{"formula": "GaAlAs2", "sg": "P3m1", "xc": "LDA", "cell volume per atom [Å³ per atom]": 22}
{"formula": "Cs2NaSbClF5", "sg": "I4mm", "xc": "DD-r2SCANH", "computed minimum direct band gap [eV]": 7.073}
{"formula": "SnSb2O6", "sg": "C2/c", "case": "-2.4% biaxial strain parallel to (001), zero out-of-plane strain", "xc": "MACE-MPA-0 (machine-learned potential)", "energy relative to the unstrained structure [meV atom⁻¹]": 10.57, "average in-plane normal stress (+ tensile, − compressive) [GPa]": -5.553}
{"formula": "CuGaSnSe4", "sg": "Imma", "case": "in the unit cell of CuAlSnSe4", "xc": "HSE06", "computed minimum direct band gap [eV]": 1.012, "median of the energy distribution of optical transitions [eV]": 4.604}
{"formula": "Ti5Pb3", "sg": "P63/mcm", "xc": "r²SCAN", "average DOS within approximately ±0.4 eV of the Fermi level [states/eV per atom]": 0.949}
{"formula": "Mn2Ta2CSi2", "sg": "I4/mmm", "xc": "PET-OMat-S (machine-learned potential)", "bulk modulus [GPa]": 207}
{"formula": "SrHfTeO6", "sg": "P312", "xc": "SevenNet-l3i5 (machine-learned potential)", "cell volume per atom [Å³ per atom]": 15}
{"formula": "Pt3Co4Ge4", "sg": "P3m1", "xc": "PBEsol", "average DOS within approximately ±0.4 eV of the Fermi level [states/eV per atom]": 0.783, "DOS spin polarization near EF [%]": -18.40, "largest single-site spin moment (m_max) [μ_B]": 0.747}
{"formula": "AsSb2Te4", "sg": "R-3m", "xc": "LDA", "formation energy from the elements [eV/atom]": 0.0}
{"formula": "Zn2SO4", "sg": "P2/c", "xc": "LDA+U", "CBM effective mass [mₑ]": 0.39}
{"formula": "ZrRu5Si4", "sg": "P4/mmm", "xc": "MACE-MPA-0 (machine-learned potential)", "bulk modulus [GPa]": 256}
{"formula": "Ca2FeNi3P4", "sg": "P-4m2", "xc": "PET-OMat-S (machine-learned potential)", "remark": "not the ground state", "bulk modulus [GPa]": 112}